Calculated properties

a near-interface Si dangling bond backed by three Si, HfSiO₄ on Si(001) (0.5 Å into the Si from interface 2, the lower (001) face of Si against HfSiO4, total charge 0, reaction: Si• + HCl → Si-Cl + H) was studied in HSE06 (remark: one path at one site in one model; not checked against measurements), where its total-energy change from separated reactants to separated products equals 0.73 eV.